| Formula | Symmetry | Case | Method | Remark | Result |
|---|---|---|---|---|---|
| gaseous SeF | - | name: selenium monofluoride | G0W0@ωB97X-D3(BJ)//ωB97X-D3(BJ) | not checked against measurements | ionization energy of occupied level 1, counted from the highest, degenerate levels grouped 9.7 eV; ionization energy of occupied level 2, counted from the highest, degenerate levels grouped 10.1 eV; ionization energy of occupied level 3, counted from the highest, degenerate levels grouped 11.2 eV; ionization energy of occupied level 4, counted from the highest, degenerate levels grouped 15.5 eV; ionization energy of occupied level 5, counted from the highest, degenerate levels grouped 16.0 eV; ionization energy of occupied level 6, counted from the highest, degenerate levels grouped 16.1 eV |
| hydrogen outdiffusion at the copper (100) surface | - | 15.4 at./nm² of adsorbed H (9 per simulation cell), weakest-bound atom migrating from the deeper (2.15–4.3 Å) to the shallower (≤ 2.15 Å) subsurface region, most stable site in each, others as surface spectators | BEEF-vdW on rescaled rev-vdW-DF2 geometries | not checked against measurements; metastable, as a structure with another adatom moved lies lower; the saddle leads to a state with another adatom moved | overall ΔE‡ (no ZPE correction) 0.13 eV |
| HCO(ads) → CO(ads) + H(ads) on clean Si-terminated ZrSi2(021), axes c < a < b | - | - | harmonic transition-state theory on rev-vdW-DF2 | this method missed its lab check on barriers | log10 of the forward rate constant in s⁻¹ at 200 °C 4.3; log10 of the forward rate constant in s⁻¹ at 300 °C 5.8; log10 of the forward rate constant in s⁻¹ at 400 °C 6.9; log10 of the reverse rate constant in s⁻¹ at 300 °C, per site at unit coverages 3.4 |
| a-InGaZnO4 (6.9 OH/nm²) | - | band of the O-H stretch of hydrogen-bonded OH bonded to two Zn (one mode per cell) at the reacting site after the step O-H* + O-WF5* → (O)2WF4* + HF (earlier: WF6 binds at O-H and loses F as HF), in-plane cell area of 1.2 nm² | DFT (PBEsol) | such values missed their lab check in r2SCAN+rVV10; one small patch, and a learned potential made the glass; the product may have lower forms | harm. freq. 3405 cm⁻¹ |
| polar Pca2₁ phase of HfO2 with 12.5 cat.% Y and compensating vacancies on 3.12% of O sites | - | film orientation (001), biaxial strain +2%, one Hf28Y4O62 SQS, switching path: uniform, via Pbcm, oxygen through the cation planes | r²SCAN+rVV10 | this method missed its lab check; real films switch at far lower fields | homogeneous-switching coercive field from the path's steepest slope, forward 17.9 MV/cm; E_c (intrinsic, max. path slope, backward) 28.1 MV/cm |
| orthorhombic HfO2 | Pca2_1, No. 29 | (C_{O} + Ti_{Hf}) complex, charge +1, spin 1/2, on the O site with 3 Hf at a mean 2.10 Å, about C1 symmetry, nucleus: Ti with 6 O at 1.92 to 2.20 Å and 1 C at 1.94 Å, part of the defect, 1.94 Å from the atom with the most spin | r²SCAN on HSE06 geometries | not checked against measurements; this charge is never the stable one; the electron may be partly the host's own | ⁴⁷Ti QCC -54.5 MHz |
| amorphous In-Zn oxide (In:Zn = 1:1) | - | O atom (bonded to 4 In at 2.18 to 2.25 Å), defect-free, quenched sample 5 | HSE06 on r²SCAN geometries | such values missed their lab check; a learned potential made the glass | nuclear quadrupole coupling constant C_Q of ¹⁷O -2.56 MHz |
| clean Mo(110) surface after addition of 1.2 N/nm² | - | recoil ejection of Mo from the surface, θ = 0° kick along the outward normal to Mo, anchored by 10 Mo-Mo and 1 Mo-N bonds, 1.10 Å below the highest atom, 0.84 nm² cell, 0 K | r²SCAN molecular dynamics | this method missed its lab check on differences between elements' cohesive energies; it passes close to another atom | min. recoil energy required for ejection 9.39 eV; ratio of the recoil energy threshold to the removal energy with atoms held fixed 1.31 |
| tetragonal (P4mm) BaTiO3(001) sandwiched between short-circuited V(001) electrodes | - | 17 cation planes thick, ending in BaO, bcc V strained to fit the film, started as one domain, polarity named as it started | PBEsol with a finer k-mesh on r²SCAN+rVV10 geometries | the same calculation in HSE06 missed its lab check; the electrode is strained by up to 5.9%; the film split into two opposed domains, so its polarization and field are only means; carriers spilled into the film in r2SCAN+rVV10, so barriers and fields reflect a pinned band edge, not the interface; rough, as the potential in the film isn't linear | electron Schottky barrier height with polarization pointing away from the interface -0.43 eV; Φ_n (P pointing toward the interface) -0.47 eV; hole Schottky barrier height with polarization pointing away from the interface 2.19 eV; Φ_p (P pointing toward the interface) 2.22 eV |
| 4H-SiC | - | (B_{Si} + Sc_{Si}) complex, 4H polytype, charge -1, Cs symmetry, local vibrational mode: the 3rd highest of 4, in a phonon gap | PBEsol at r²SCAN's lattice | its lab check passed, but had no case like this | harm. freq. 707 cm⁻¹ |
| bare (001) surface of C54-TiSi2 | - | surface Ti atom (bonded to 8 Si, and to C of the adsorbate; 0.1 Å below the adsorbate-free surface's top heavy atom; one of 2 alike) beside intact adsorbed CF, areal coverage of 0.64 per square nanometer | r²SCAN on r²SCAN+rVV10 geometries | the thin slab distorts; the surface is metastable, as it has a lower form; at best metastable, as a reacted form is lower | Q_Bader of Ti (ground state) 1.26 e; Bader charge on Ti in the core-hole state, including the charge of the hole 0.86 e; highest minus lowest initial-state Ti 2p3/2 core-level shift (CLS) among like atoms 0.13 eV |
| Hf(NH)Br4 + H → Hf(NH)Br3 + HBr reaction with all species adsorbed on Hf/N-terminated HfN(100) | - | - | RPBE//rev-vdW-DF2 | a much lower path may exist; the path's real top is probably higher; only an estimate, as no saddle converged; a reactant or product has no intact minimum | activation energy E_a (reference: reactants adsorbed separately) 2.38 eV |
| cubic La2O3 | Ia-3 | Ag on La's site, on the 24d site with 6 O neighbours at a mean 2.45 Å | G0W0 from r²SCAN + r²SCAN relaxation energies | less sure for a partly filled d or f shell; r2SCAN misplaces the host's 4f levels; a charge may not be stable; the host's gap may be too narrow; not converged with the cell's size; not checked against measurements | (0/-) charge transition level above the VBM 1.71 eV; (-/2-) charge transition level above the VBM 1.80 eV |
| C | Fd-3m | B on C's site next to Be on C's site, in its lowest form at each charge | r2SCAN meta-GGA | the pair may not be bound | ΔV_rel (q = -2, E_F = E_V) 5.9 Å^3; ΔV_rel (q = -2, E_F = E_C) 4.3 Å^3; linear strain dependence of the formation energy under in-plane biaxial tension on (001), defect charge -2, Fermi level pinned at the valence band edge -297 meV/%; strain sensitivity of the defect formation energy under [110] uniaxial tensile stress, signed minimum over orientations (q = -2, Fermi level at VBM) -180 meV/%; max. dE_f/dε over orientations (uniaxial stress ∥ [110], tensile ε > 0, q = -2, E_F = E_VBM) -113 meV/% |
| *CH3CH2OH → *CH3CH2O + *H on CO*-precovered Ir(111), 7.8 CO* nm⁻² | - | in-plane cell area 1.03 nm² | optB88-vdW//rev-vdW-DF2 | the same calculation in rev-vdW-DF2 missed its lab check on clean surfaces' barriers; the layer rearranges into a higher form than its reference, and a lower one may exist | reaction barrier measured from the adsorbed reactant 0.80 eV; reverse activation energy relative to the separately adsorbed products 0.59 eV; ΔE_TS relative to the clean surface (gas-phase reference for both) 0.25 eV |
| amorphous In-Ga-Zn-O (In:Ga:Zn = 3:2:1) | - | O atom (bonded to 2 In and 1 Ga; 3.11 Å from the defect) at an O vacancy (charge +2; the missing O was bonded to 1 In and 2 Ga; nearest metals In at 2.2 Å, Ga at 2.4 Å, Ga at 3.2 Å, In at 3.7 Å and Ga at 3.8 Å) | r2SCAN meta-GGA | such values missed their lab check; a learned potential made the glass | nuclear quadrupole coupling constant C_Q of ¹⁷O 3.50 MHz; asymmetry η_Q of the quadrupole coupling tensor 0.88 |